compound & space group & system & method & remark & result \\
\hline
HfSiO4 & I41/amd & P on Si's site next to interstitial H, charge -1, spin 1/2, about C1 symmetry & DD-PBE0 on HSE06 geometries & this charge is never the stable one & total spin-up minus spin-down population of the H atoms 0.09 electrons; total spin-up minus spin-down population of the Hf atoms 0.06 electrons; total spin-up minus spin-down population of the O atoms 0.38 electrons; total spin-up minus spin-down population of the P atoms 0.44 electrons; total spin-up minus spin-down population of the Si atoms 0.03 electrons \\
o-hafnium oxide & Pca2$_1$, #29 & H interstitial defect paired with Y incorporated on the Hf sublattice ($\mathrm{H_{i}}$–$\mathrm{Y_{Hf}}$), spin-1/2 center with charge -1 and roughly C1 symmetry & r²SCAN on HSE06 geometries & this charge is never the stable one; the electron may be partly the host's own & total spin-up minus spin-down population of the H atoms 0.47 electrons; total spin-up minus spin-down population of the Hf atoms 0.09 electrons; total spin-up minus spin-down population of the O atoms 0.45 electrons; total spin-up minus spin-down population of the Y atoms 0.00 electrons \\